| crystal | space group | case | functional | remark | resistivity from phonons at 300 K (in the basal plane) [μΩ cm] | resistivity from phonons at 300 K (along c) [μΩ cm] | electron-phonon coupling constant λ | electrons' mean free path at 300 K [nm] |
|---|---|---|---|---|---|---|---|---|
| hexagonal Mo4InC2As | P-6m2, hexagonal | in the V4InC2As lattice | GGA-PBEsol | - | 28.32 | 126.3 | 0.953 | 2.567 |
| hexagonal ScRuSi | - | - | GGA-PBEsol | - | 273.1 | 39.99 | 0.367 | 3.378 |
| HfTi2Zn | P4/mmm | - | r²SCAN | - | 37.87 | 98.10 | 0.532 | 2.554 |
| Ti3InC2 MAX phase | - | - | GGA-PBEsol | - | 10.29 | 38.28 | 0.158 | 14.59 |
| tetragonal SrMg2PtGa | I4mm, tetragonal | - | r²SCAN | - | 17.75 | 11.77 | 0.389 | 8.796 |
| hexagonal Ti6Al2C | P-62m, hexagonal | in the Ti6Ga2C lattice | GGA-PBEsol | - | 203.6 | 22.11 | 0.340 | 2.922 |
| tetragonal TaZnPtNi | I-4m2, tetragonal | - | r²SCAN | - | 31.73 | 158.5 | 0.519 | 4.067 |
| trigonal V6CN2 | P312, trigonal | - | r²SCAN | - | 33.61 | 22.87 | 0.363 | 4.702 |
| trigonal TiV2WN4 | P3m1, trigonal | - | GGA-PBEsol | doubtful | 28.18 | 840.8 | 0.302 | 8.059 |
| tetragonal CoGa2 | P4/mmm, tetragonal | - | r²SCAN | - | 7.732 | 16.23 | 0.360 | 12.45 |
| tetragonal IrAgCu6 | P4/mmm, tetragonal | - | r²SCAN | - | 7.410 | 7.091 | 0.165 | 16.81 |
| hexagonal MoCoSi | P-62m, hexagonal | - | GGA-PBEsol | doubtful | 109.7 | 161.7 | 0.351 | 1.982 |